We ran BEEF-vdW on rev-vdW-DF2 geometries on an ordered monolayer of the amine C8H19N (R-NH2 → RNH2*, R = octyl) on pristine m-WO₃(001) (1.84 molecules/nm², 1 per cell) (remark: not checked against measurements) and found that its per-molecule reaction energy ΔE_r (from the uncoated surface and gaseous reactant, ΔE_r < 0 favorable) is -1.57 eV.
We ran HSE06-D3(BJ)//r2SCAN+rVV10 on MoO2Br2 adsorbed on a full inhibitor layer of acetic acid (bound by AcOH + NH2* → C2H3O2* + NH3; 4.3 per nm²) on amorphous Si₃N₄ film surface with NH₂ and NH site densities of 4.3 and 4.3 nm⁻², respectively (slab cell with a surface area of 1.16 nm²) (remark: not checked against measurements; one patch of a glass that a learned potential made; the slab has a lower form) and found that its molecular ΔE_ads (negative for binding) is -1.14 eV.
We ran scalar-relativistic MP2 on an isolated neutral Al–Zr atom pair (pair energy minus the sum of the isolated-atom energies, lowest state found) (remark: not checked against measurements) and found that its interaction potential at an internuclear distance of 0.6 Å is 586.5 eV, its interaction potential at an internuclear distance of 0.7 Å is 353.4 eV, its interaction potential at an internuclear distance of 0.8 Å is 229.6 eV, its interaction potential at an internuclear distance of 0.9 Å is 156.1 eV, its interaction potential at an internuclear distance of 1 Å is 106.2 eV and its interaction potential at an internuclear distance of 1.1 Å is 71.10 eV.
When an O atom (bonded to 4 In; 3.50 Å from the defect) at an O vacancy (charge +2; the missing O was bonded to 4 In; nearest metals In at 2.1 Å, In at 2.4 Å, In at 2.5 Å, In at 2.6 Å and Zn at 3.7 Å) in amorphous In-Ga-Zn oxide (In:Ga:Zn = 5:1:3) is calculated with HSE06 on r2SCAN geometries (remark: such values missed their lab check; a learned potential made the glass), the nuclear quadrupole coupling constant C_Q of ¹⁷O is -0.74 MHz.
We ran optB88-vdW//rev-vdW-DF2 on the reaction 20 CoSi2(s) + Co(iPr-amd)2(g) → Si3N4(s) + 21 CoSi(s) + 16 SiC(s) + 17 H2(g) (iPr-amd: N,N'-diisopropylacetamidinate) (remark: this method missed its lab check, putting depositions too far uphill) and found that its E_elec(products) − E_elec(reactants) is -11.30 eV, its Gibbs free energy of reaction at 200 °C and 1 bar partial pressure of each gas is -22.59 eV, its Gibbs free energy of reaction at 300 °C and 1 bar partial pressure of each gas is -24.18 eV and its Gibbs free energy of reaction at 400 °C and 1 bar partial pressure of each gas is -25.77 eV.
We ran HSE06 on r2SCAN geometries on an H atom (neighbours Ga at 1.57 Å (which has 3 O); nearest O at 2.65 and 2.75 Å) at an O vacancy holding two H (charge 0; as two H on metals; the missing O was bonded to 3 Ga; nearest metals Ga at 1.6 Å, Ga at 2.2 Å, Ga at 3.1 Å, Zn at 3.2 Å and Ga at 3.3 Å) in amorphous oxide of Ga and Zn in the atomic ratio 2:1 (remark: such values missed their lab check, which had only other elements; a learned potential made the glass) and found that its ²H C_Q is 0.071 MHz and its η_Q is 0.08.
We ran PBE0-D3(BJ)//ωB97X-D3(BJ) on the gas-phase dissociative electron attachment e⁻ + Mo(NtBu)(OH)2 → Mo(NtBu)(OH)⁻ + OH (remark: not checked against measurements; a ground state's spin is unsure) and found that its 0 K thermochemical limit for the reaction is 3.34 eV.
When the reaction acac* → CH3C(CH)O* + CH3CO* on Mo(110) (acac: acetylacetonate) is calculated with RPBE//rev-vdW-DF2, the forward activation barrier from the adsorbed reactant is 0.41 eV.
We ran PBEsol + Boltzmann transport on FeB-type HfSi (Pnma) (remark: the same calculation in r2SCAN missed its lab check) and found that its phonon-limited electrical resistivity along a at 295 K is 17.8 micro-ohm cm, its ρ_b(295 K), phonon-limited is 17.2 micro-ohm cm, its c-axis phonon-limited resistivity at 295 K is 17.2 micro-ohm cm and its ρ_ph,avg at 295 K (average over directions) is 17.4 micro-ohm cm.
We ran HSE06 ΔSCF on r2SCAN+rVV10 geometries on a Cl atom (bonded to 2 Hf of the surface) of reacted TiCl4 (split into Cl3Ti (on Hf and O) and Cl (on Hf)) on bare (001) surface of monoclinic HfO₂ (adsorbate coverage of 0.95 per nm²) (remark: its lab check passed, but had no case like this; the surface is metastable, as it has a lower form; other products may be lower) and found that its binding energy E_b of the chlorine 2p3/2 level with respect to the vacuum level of the surface without adsorbates (calibrated to one measured line) is 203.73 eV.
We ran r2SCAN+rVV10 on the reaction O-H* + Ti(NMe2)4 → O-Ti(NMe2)3* + HNMe2 (Ti(NMe2)4 = tetrakis(dimethylamido)titanium) at a full inhibitor layer of bis(dimethylamino)dimethylsilane (bound by SiMe2(NMe2)2 + H* → SiC4H12N* + C2H7N; 2.0 per nm²), less one molecule per cell, on amorphous TiO2 with 4.1 OH per nm² (1.46 nm² cell) (remark: not checked against measurements; an unconfirmed saddle; one patch of a glass that a learned potential made) and found that its transition-state energy referenced to the reactants at infinite separation is -0.83 eV and its activation energy from the adsorbed state is 0.78 eV.
When Mo(CO)6 adsorbed on a full inhibitor layer of 2,2,6,6-tetramethyl-3,5-heptanedione (enol) (bound by Hthd + OH* → C11H19O2* + H2O; 1.4 per nm²), less one molecule per cell, on a-SiO₂ with an OH site density of 4.1 sites/nm² (slab cell with a surface area of 1.45 nm²) is calculated with r2SCAN+rVV10 (remark: not checked against measurements; one patch of a glass that a learned potential made; the slab has a lower form), the molecular ΔE_ads (negative for binding) is -0.84 eV.
We ran r2SCAN ΔSCF on a Zn atom (neighbours O at 1.89, 1.90, 2.02 and 2.02 Å; nearest metal Ga at 2.88 Å; 2.48 Å from the defect) at interstitial H (charge +1; as a hydroxyl; nearest metals Zn at 2.5 Å, Zn at 2.5 Å, In at 2.7 Å, Zn at 2.7 Å and In at 3.0 Å) in amorphous multicomponent oxide with In, Ga and Zn cations in a mole ratio of 2:1:3 (remark: not checked against measurements; a learned potential made the glass; without the cell's charged background, about 0.2 eV higher per unit of positive charge) and found that its core-electron binding energy shift ΔCEBE of Zn 2p from the Zn mean in the defect-free film is 0.31 eV.
We ran r2SCAN on a Ga atom (with a share of the trapped electrons; neighbours O at 1.83, 1.90 and 1.95 Å; nearest metal Ga at 2.38 Å; 2.29 Å from the defect) at an O vacancy holding one H (charge -1; as H on metal; the missing O was bonded to 3 Ga; nearest metals Ga at 1.8 Å, Ga at 1.9 Å, Ga at 2.3 Å, Zn at 3.1 Å and Zn at 3.2 Å) in amorphous oxide of Ga and Zn in the atomic ratio 1:1 (remark: not checked against measurements; a learned potential made the glass; metals trap two of the electrons, and in HSE06 such forms are almost never as stable as charge +1; without the cell's charged background, about 0.2 eV higher per unit of positive charge; with the core hole its sign may differ) and found that its Ga 1s XPS binding energy shift (initial-state approximation) referenced to the mean of all Ga sites in the defect-free film is -0.07 eV and its ΔE_B(Ga 1s, initial state) with respect to the same site in the defect-free cell is -0.18 eV.
We ran r2SCAN+rVV10 on an N atom (bonded to 2 C and Si, and to Ru of the surface) of intact adsorbed SiH3(NMe2) on Ru(0001) surface with a 1/4 ML p(2×2) oxygen adlayer in hcp hollow sites (adsorbate coverage of 0.99 per nm²) (remark: at best metastable, as a reacted form is lower) and found that its d(N–C) is 1.49 Å, its d(N–Si) is 1.80 Å, its adsorbate–substrate bond distance d(N–Ru) is 2.40 Å and its height h above the top non-H atom of the adsorbate-free slab is 1.3 Å.
We ran LDA on Ga-doped polar orthorhombic Hf₀.₅Zr₀.₅O₂ (Pca2₁) with Ga on 6.25% of cation sites and charge-compensating vacancies on 1.56% of O sites (biaxially strained (-1%) (001) film, one Hf₁₅Zr₁₅Ga₂O₆₃ special quasi-random supercell, monodomain state, direction 1 the long axis and direction 3 the polar axis, with P measured from fluorite) (remark: not checked against measurements) and found that its d33,f (clamped film, out-of-plane) is -2.09 pm/V.
We ran r2SCAN ΔSCF on r2SCAN+rVV10 geometries on a surface O atom (bonded to H, and to O of the adsorbate; donating an H bond to O; 1.4 Å above the adsorbate-free surface's top heavy atom) beside reacted atomic O (turned into HO2 (with OH from the slab, on Mg)) on hydroxylated (111) surface of MgO with a bridging OH coverage of 13.1 nm⁻² (adsorbate coverage of 1.09 per nm²) (remark: other products may be lower; less sure, as electrons probably drifted into a level that the hole pulls down) and found that its binding energy E_b of the oxygen 1s level with respect to the vacuum level of the surface without adsorbates (calibrated to one measured line) is 536.18 eV, its E_B(O 1s) − E_B(substrate O 1s) is 3.95 eV and its screening component of the substrate-referenced oxygen 1s binding-energy shift is 0.25 eV.
When an isolated pair of neutral Mn and Pb atoms (lowest electronic state found, the interaction energy over the bare nuclei's repulsion) is calculated with scalar-relativistic r2SCAN (remark: not checked against measurements; lacks spin-orbit coupling, which matters here), the Coulomb screening function at an internuclear distance of 1.6 Å is 0.000844, the Coulomb screening function at an internuclear distance of 1.8 Å is 0.000353, the Coulomb screening function at an internuclear distance of 2 Å is 8.37e-05, the Coulomb screening function at an internuclear distance of 2.2 Å is -5.89e-05 and the Coulomb screening function at an internuclear distance of 2.4 Å is -0.000130.
When Ir(cyclo-CH₂CHCHCHCHCH)* → Ir* + cyclo-CH₂CHCHCHCHCH* on Ir(111) is calculated with rev-vdW-DF2 (remark: this method missed its lab check), the forward activation barrier from the adsorbed reactant is 0.68 eV.
We ran BEEF-vdW on rev-vdW-DF2 geometries on an ordered monolayer of the phosphonic acid C11H25O4P (R-PO(OH)2 → RPO3H* + ½ H2, R = 11-hydroxyundecyl) on clean W(110) (4.72 molecules/nm², 1 per cell) (remark: this kind of calculation missed its lab check; such changes were mostly too negative) and found that its work function change upon coating is -3.10 eV.
When cerium on the aluminum site in wurtzite aluminum nitride is calculated with r2SCAN with HSE06 band edges (remark: not checked against measurements), the E_ZPL (hole capture, initial charge 0) is 2.94 eV, the Franck-Condon shift d_FC for capture of a hole by a center of charge 0 is 0.57 eV, the mean phonon energy of the q → q + 1 hole-capture transition with q = 0 is 82 meV, the lower bound on the HR factor for hole capture at charge 0 is 7.0, the classical barrier ΔE_b for non-radiative hole capture in the 0 charge state is 2.45 eV and the emission FWHM at 300 K for hole capture in charge state 0 is 0.53 eV.
We ran PBE0-D3(BJ) on r2SCAN+rVV10 geometries on the reaction Si-O + H2 → Si-H + H-O of one molecule with one Si-O bond in amorphous SiO₂ network averaging 1/6 OH group per Si atom (model stoichiometry Si₃₆O₇₅H₆) (one scissile bond of 1.64 Å selected for a low-lying transition state, with 4 O around the target Si and 2 Si around the leaving O, whose other bond is at 120° to it) (remark: the same calculation in r2SCAN+rVV10 missed its lab check on reaction energies; the glass is a bond-switching model) and found that its energy of the product minus that of the free molecule plus the empty glass is 0.66 eV.
We ran rev-vdW-DF2 on cod adsorbed on Al-terminated θ-CuAl2(001) (cod: 1,5-cyclooctadiene) and found that its change in zero-point vibrational energy (ZPVE) upon adsorption is -0.02 eV, its net Bader charge of the adsorbate is -1.34 e, its ΔΦ upon adsorption (1 adsorbate per 1.46 nm²) is 0.00 eV and its ω_max of the adsorbate (harmonic) is 3052 cm-1.
We ran rev-vdW-DF2 on H₂O on Pt(111) bearing a (2×2) quarter layer of O at fcc sites (molecularly adsorbed at 0.94 per nm²) (remark: not checked against measurements) and found that its binding energy to the surface (negative if bound) is -0.48 eV.